We ran r2SCAN on silver at the Σ9 (114)[1-10] symmetric tilt grain boundary in fcc copper (areal solute density 1/1.08 nm⁻²) (remark: not checked against measurements) and found that its free-surface segregation energy from a substitutional site in bulk Cu (negative if bound) (solute left where the cleavage finds it) is -0.64 eV.